DFT results

With optB86b-vdW on r²SCAN geometries, we obtain for vacancy-mediated indium diffusion in cubic zirconium(IV) carbide (Fm-3m) (substitutional on the C site, paired with V_C) (remark: not checked against measurements) a solute-vacancy binding energy (positive if they attract) of 0.10 eV.
Calculations on vacancy-mediated sodium diffusion in hexagonal molybdenum monocarbide (P-6m2) (substitutional on the Mo site, paired with V_Mo) with optB86b-vdW on r²SCAN geometries (remark: not checked against measurements; the host rearranges differently round the pair and the lone vacancy) yield a solute-vacancy binding energy (positive if they attract) of 1.10 eV.
Calculations on vacancy-mediated chromium diffusion in orthorhombic iridium monosilicide (Pnma) (substitutional on the Ir site, paired with an Ir vacancy, b < a < c setting) with optB86b-vdW on r²SCAN geometries (remark: not checked against measurements) yield a solute-vacancy binding energy (positive if they attract) of 0.11 eV.
Calculations on vacancy-mediated gallium diffusion in hexagonal niobium diboride (P6/mmm) (substitutional on the Nb site, paired with V_Nb) with PBEsol on r²SCAN geometries (remark: not checked against measurements) yield a solute-vacancy binding energy (positive if they attract) of 0.27 eV.